First-principles data

Zr site occupied by La in a stack of amorphous ZrO2 between two TiN(001) contacts with an extra 5.2 O per nm², 2.7 Å from the electrode's outer plane at interface 1, at a site bonded to 1 N + 6 O, 8.6×10¹³ per cm²
functional: LAK
remark: one site in one model; not checked against measurements
formation energy at the electrode Fermi level, referenced to dhcp La and hcp Zr: 0.42 eV

Sc on Hf's site in a stack of monoclinic HfO2(010) between Mo(110) electrodes with 5.6 more O per nm², 3.2 Å from the electrode's outer plane at interface 1, in the monoclinic HfO2, at a site bonded to 7 O, 9.4×10¹³ per cm²
functional: LAK
remark: one site in one model; not checked against measurements
ΔH_f at the metal electrode's Fermi level, hcp Sc and hcp Hf references: -0.17 eV

Ge_Al substitution in the Mo(110)/amorphous Al2O3/Mo(110) sandwich containing 6.2 extra O per nm², 2.4 Å from the electrode's outer plane at interface 1, at a site bonded to 5 O, 8.9×10¹³ per cm²
functional: DFT-PBEsol
remark: one site in one model; includes a wider rearrangement of the stack; not checked against measurements
formation energy at the electrode's Fermi level (against Ge and fcc Al): 3.28 eV

F_O in the a-HfO2/a-SiO2 stack between TiN(001) contacts with 1.7 excess O per nm², 7.5 Å from the electrode's outer plane at interface 1 (with the amorphous HfO2), in the amorphous HfO2, at a site bonded to 3 Hf, 8.6×10¹³ per cm²
functional: DFT-r2SCAN
remark: one site in one model; includes a wider rearrangement of the stack; not checked against measurements
defect formation energy at the electrode Fermi level, referenced to F2 and O2 molecules: 1.30 eV

Ti vacancy in a stack of amorphous HfO2 between TiN(001) electrodes with 5.2 more O per nm², 4.3 Å inside the electrode from interface 1, at a site bonded to 6 N, 8.6×10¹³ per cm²
functional: DFT-PBEsol
remark: one site in one model; not checked against measurements
formation energy with the Fermi level at that of the electrode, Ti chemical potential from hcp Ti: 3.77 eV